{"compound": "Mo2As3(100)", "space_group": "C2/m", "method": "RPBE", "ΔE_C (RPBE) [eV]": 3.20, "ΔE_O (RPBE) [eV]": 0.70, "ΔE_C* − ΔE_O* (RPBE) [eV]": 2.49}
{"compound": "MgIr2B2(111)", "space_group": "Fddd", "method": "RPBE", "ΔE_C (RPBE) [eV]": 2.78}
{"compound": "RhCu6Au(110)", "space_group": "Cmmm", "method": "RPBE", "ΔE_C (RPBE) [eV]": 2.24}
{"compound": "Lu2CuAgPb2(10-12)", "space_group": "P3m1", "method": "RPBE", "ΔE_C (RPBE) [eV]": 2.35}
{"compound": "Rh3Ga3Ge4(111)", "space_group": "Im-3m", "method": "RPBE", "ΔE_C (RPBE) [eV]": 3.67, "RPBE-calculated adsorption energy E_ads for CH3 [eV]": 0.74, "ΔE_C* − ΔE_CH3* from RPBE [eV]": 2.93}
{"compound": "TbRhP(10-11)", "space_group": "P-6m2", "method": "RPBE", "ΔE_C (RPBE) [eV]": 2.77}
{"compound": "Mg4Rh4Pd3P6(111)", "space_group": "Pm-3n", "method": "RPBE", "ΔE_C (RPBE) [eV]": 3.13, "RPBE-calculated adsorption energy E_ads for CH3 [eV]": 0.61, "ΔE_C* − ΔE_CH3* from RPBE [eV]": 2.52}
{"compound": "RhCuZn2", "space_group": "P4/mmm", "system": "(111) surface", "method": "RPBE", "remark": "relaxed again to a volume 12% larger than its try's", "ΔE_C (RPBE) [eV]": 3.54, "RPBE-calculated adsorption energy E_ads for CH3 [eV]": 0.98, "ΔE_C* − ΔE_CH3* from RPBE [eV]": 2.57}
{"compound": "Nd2CuAgPb2(10-12)", "space_group": "P3m1", "method": "RPBE", "remark": "relaxed again to a volume 9% larger than its try's", "ΔE_C (RPBE) [eV]": 2.53}
{"compound": "PdAsSe(100)", "space_group": "Pca21", "method": "RPBE", "ΔE_C (RPBE) [eV]": 4.04}
{"compound": "NdNi2Sb2(101)", "space_group": "P4/nmm", "method": "RPBE", "ΔE_C (RPBE) [eV]": 2.80}
{"compound": "Ni3B", "space_group": "Pnma", "system": "(101) surface", "method": "RPBE", "ΔE_C (RPBE) [eV]": 2.20, "ΔE_O (RPBE) [eV]": -0.43, "ΔE_C* − ΔE_O* (RPBE) [eV]": 2.62}
{"compound": "Zr2Co2PbBi(001)", "space_group": "P-4m2", "method": "RPBE", "ΔE_C (RPBE) [eV]": 2.94, "RPBE-calculated adsorption energy E_ads for CH3 [eV]": 0.39, "ΔE_C* − ΔE_CH3* from RPBE [eV]": 2.54}
{"compound": "ThNiSb(101)", "space_group": "Pnma", "method": "RPBE", "ΔE_C (RPBE) [eV]": 2.09}
{"compound": "C15 LaRh2(111)", "method": "RPBE", "ΔE_C (RPBE) [eV]": 1.20}
{"compound": "Zr3Co2RuSb3(001)", "space_group": "I-4m2", "method": "RPBE", "ΔE_C (RPBE) [eV]": 3.18, "RPBE-calculated adsorption energy E_ads for CH3 [eV]": 0.26, "ΔE_C* − ΔE_CH3* from RPBE [eV]": 2.92}